Diffusion of interstitial Fe in ordered ferroelectric hafnium zirconate (space group Pc, no. 7) (+3 charge state, unpaired electrons: 1) was studied in HSE (remark: If the spin changes on the way, to 3 unpaired electrons, the barrier in r2SCAN in the smaller cell could be as low as 2.37 eV; If the spin changes on the way, to 5 unpaired electrons, the barrier in r2SCAN could be as low as 2.23 eV; If the spin changes on the way, to 5 unpaired electrons, the barrier in HSE06 could be as low as 2.06 eV), where its migration barrier (along [1 0 0]) equals 3.26 eV. Within HSE, diffusion of interstitial Mo in 3C-carborundum (space group F-43m, no. 216) (neutral) is found to have a migration barrier (in all three dimensions) of 2.73 eV.